DFT results

NiSiS2Se [C2/m] / rev-vdW-DF2 / E$_{form}$ -0.51 eV atom⁻¹
Ag$_6$SrAs$_2$ [No. 123] / GGA-PBEsol / E$_{form}$ -0.25 eV atom⁻¹
BiNi$_3$ [No. 139] / PET-OMat-S (machine-learned potential) / E$_{form}$ 0.18 eV atom⁻¹
HfY$_3$N$_4$ [No. 65] / r²SCAN / E$_{form}$ -2.04 eV atom⁻¹
Zn$_4$CuIr$_3$La$_2$ [No. 115] / GGA-PBEsol / E$_{form}$ -0.36 eV atom⁻¹
AgRh$_3$Ir$_2$ [No. 156] / WC (remark: doubtful: it includes the strain energy of another functional's geometry) / E$_{form}$ 0.12 eV atom⁻¹
Ga$_4$N$_2$PSb [No. 8] / rev-vdW-DF2 / E$_{form}$ 0.13 eV atom⁻¹
PbCr [No. 4] / GGA-PBEsol / E$_{form}$ 0.67 eV atom⁻¹
ZnAg$_2$BaSi [No. 44] / rev-vdW-DF2 (remark: doubtful: it includes the strain energy of another functional's geometry) / E$_{form}$ -0.18 eV atom⁻¹
PdCs$_2$Te$_2$ [No. 71] / vdW-DF (remark: doubtful: it includes the strain energy of another functional's geometry) / E$_{form}$ -0.93 eV atom⁻¹
BiLaZn$_2$O$_6$ [No. 148] / GGA-PBEsol / E$_{form}$ -1.80 eV atom⁻¹
Ir$_2$RuTiSi$_5$ [No. 156] / GGA-PBEsol / E$_{form}$ -0.56 eV atom⁻¹
C$_2$N$_2$O [No. 64] / rVV10 / E$_{form}$ 0.40 eV atom⁻¹
Au$_3$PdNaC$_6$N$_6$ [No. 149] / r²SCAN / E$_{form}$ 0.28 eV atom⁻¹
RhTeBr [R3m] / LDA / E$_{form}$ -0.56 eV atom⁻¹
MgPbZnSe3 [P3m1] / HSE (remark: doubtful: it includes the strain energy of another functional's geometry) / E$_{form}$ -0.81 eV atom⁻¹